DFT results

According to PBEsol, diffusion of the Ru self-interstitial along the Σ7 (321)[-111] symmetric tilt grain boundary in CsCl-type RuAl (remark: not checked against measurements) has a segregation energy from the same defect in bulk RuAl (negative if bound) of -3.64 eV.